Computed values

Task: estimate the r²SCAN and HSE06 result for CuZrTiO5 in P212121.
Answer: elastic modulus c44 42.3 GPa, elastic modulus c55 64.1 GPa and elastic modulus c66 100 GPa

Task: estimate the r²SCAN+rVV10 and r²SCAN result for BaAu2SnSe4 in C2221, no. 20.
Answer: elastic modulus c11 75.0 GPa, elastic modulus c12 31.5 GPa, elastic modulus c13 32.2 GPa, elastic modulus c22 41.3 GPa, elastic modulus c23 19.3 GPa and elastic modulus c33 44.3 GPa

Task: estimate the r²SCAN+U and HSE06 result for MnFeV4O12 in C2, no. 5.
Answer: elastic modulus c44 22.0 GPa, elastic modulus c55 29.4 GPa, elastic modulus c66 18.3 GPa, elastic modulus c15 -2.9 GPa, elastic modulus c25 -6.2 GPa and elastic modulus c35 -1.3 GPa

Q: What does DFT (r2SCAN) give for KBi2CuS4 in Cmc21, no. 36?
A: The elastic modulus c11 is 98.2 GPa, the elastic modulus c12 is 24.6 GPa, the elastic modulus c13 is 12.8 GPa, the elastic modulus c22 is 48.3 GPa, the elastic modulus c23 is 14.6 GPa and the elastic modulus c33 is 39.2 GPa.

Q: What does DFT (r2SCAN) give for monoclinic bismuth titanate?
A: The elastic modulus c11 is 129 GPa, the elastic modulus c12 is 76.4 GPa, the elastic modulus c13 is 48.2 GPa, the elastic modulus c22 is 205 GPa, the elastic modulus c23 is 15.6 GPa and the elastic modulus c33 is 154 GPa.

Q: What does DFT (r2SCAN) give for CaGeSeO6 in P312, no. 149?
A: The elastic modulus c11 is 310 GPa, the elastic modulus c12 is 123 GPa, the elastic modulus c13 is 59.0 GPa, the elastic modulus c33 is 153 GPa, the elastic modulus c44 is 52.5 GPa and the elastic modulus c15 is -21.0 GPa.

Task: estimate the r²SCAN+rVV10 and r²SCAN result for Ag2CdGeTe2Se2 in C2, no. 5.
Answer: elastic modulus c44 18.7 GPa, elastic modulus c55 12.2 GPa, elastic modulus c66 19.2 GPa, elastic modulus c15 -2.6 GPa, elastic modulus c25 1.5 GPa and elastic modulus c35 7.4 GPa

Task: estimate the r²SCAN and PBEsol+U result for Y6NiSi2S14 in P3.
Answer: elastic modulus c15 -0.8 GPa